Computed values

According to transition-state theory on ωB97M-V//PBE0-D3(BJ) with Lindemann falloff, the gas-phase reaction SiI3OC(CH3)(CHC(CH3)(O)) → CH3C(O)CHCCH2 + SiI3OH (remark: this method missed its lab check on main-group rates) has a log10 k (s⁻¹) at 300 °C in 100 Pa N<sub>2</sub> of -13.6.
At the ωB97M-V/SMD//B3LYP-D4 level, the second intermediate species in Si–N bond rupture via HF attack on Si(NH<sub>2</sub>)<sub>2</sub>(OH)-NHSiH<sub>3</sub> (a molecular model of silicon nitride) in water (3 further explicit waters, etchant at 1 mol/L, associative path; at this point: adduct) shows a Si-N WBO (bond to leaving group) of 0.75, a net atomic charge of the silicon centre from intrinsic atomic orbitals of 1.77 e and an IAO charge on the leaving N of -1.19 e.
According to LAK, Mg3In (P63/mmc) (r2SCAN structure) has an average Fermi velocity of 10.6 ×10⁵ m/s.
At the hybrid DFT (HSE06) level, the Co-Ge pair (Co<sub>i</sub>–Ge<sub>Si</sub>) in Si (charge +1, spin 1, about C2v symmetry, nucleus: Si with 4 Si at 2.36 to 2.39 Å and 1 Co at 2.73 Å, 2.73 Å from the atom with the most spin) (remark: the isotropic part lacks core polarization) shows a ²⁹Si a<sub>iso</sub> of -7.19 MHz and an A<sub>dip</sub>(²⁹Si) (A∥ = A<sub>iso</sub> + 2A_dip) of 0.67 MHz.